{"formula": "TaW2MoS8", "sg": "Pmm2", "case": "vanadium atom occupying a Mo lattice site, 1/4 substitution", "xc": "PBE+D3(BJ)", "a [Å]": 3.195, "lattice parameter b [Å]": 11.95, "lattice constant c [Å]": 5.537, "average bond length at the dopant site (6 nearest neighbors) [Å]": 2.359, "change in cell volume per atom [%]": -0.318}
{"formula": "cubic SrTiO3", "xc": "PBE", "a [Å]": 3.938, "density [g/cm³]": 4.988, "mean distance to the closest neighbouring atom [Å]": 2.132, "average distance between Ti and its 6 nearest neighbours [Å]": 1.969, "lab value": "a = 3.9 Å (cubic), density 5.15 g/cm³ (cubic)"}
{"formula": "WMoN2", "sg": "P3m1", "xc": "PBEsol", "a [Å]": 2.905, "lattice constant c [Å]": 6.322, "density [g/cm³]": 11.06, "mean distance to the closest neighbouring atom [Å]": 1.981, "minimum atomic pair distance r_min [Å]": 1.975}
{"formula": "Nb2AlC MAX phase", "case": "Hf atom occupying a Nb lattice site (Hf_Nb), 1/16 substitution", "xc": "r²SCAN", "a [Å]": 3.109, "lattice constant c [Å]": 14.00, "average bond length at the dopant site (3 nearest neighbors) [Å]": 2.229, "change in cell volume per atom [%]": 0.629}
{"formula": "CoAl2", "sg": "P-3m1", "xc": "PBE", "a [Å]": 2.784, "lattice constant c [Å]": 6.116}
{"formula": "Ge2Si", "sg": "F222", "case": "As atom occupying a Ge lattice site (As_Ge) (next to 4 Si), biaxially strained by -1% in the (110) plane ({100} in cubic notation), 5% replaced by arsenic", "xc": "PBEsol", "a [Å]": 5.551, "lattice parameter b [Å]": 5.661, "lattice constant c [Å]": 16.58, "average bond length at the dopant site (4 nearest neighbors) [Å]": 2.437, "change in cell volume per atom [%]": 0.195}
{"formula": "TaMoS2Se2", "sg": "Pm", "xc": "PBE+D3(BJ)", "a [Å]": 5.709, "lattice parameter b [Å]": 3.300, "lattice constant c [Å]": 6.364, "density [g/cm³]": 7.277, "mean distance to the closest neighbouring atom [Å]": 2.469, "angle between the a and c axes of the conventional cell [degrees]": 108.3}
{"formula": "Al3P2As", "sg": "P1", "case": "Se atom occupying an As lattice site (Se_As) (site 1 of 2), 1/4 substitution", "xc": "PBE", "a [Å]": 3.939, "lattice parameter b [Å]": 6.860, "lattice constant c [Å]": 10.41, "average bond length at the dopant site (4 nearest neighbors) [Å]": 2.547, "change in cell volume per atom [%]": -0.384}